Calculated properties

1. amorphous Si0.6Al0.25B0.15O0.86N0.62: r²SCAN+rVV10 (remark: a learned potential made the glass) density ρ 2.703 g/cm3, tensile modulus 134.554 GPa, average coordination number of the cations 3.883, average bond distance 1.693 Å, per-atom formation energy -2.081 eV per atom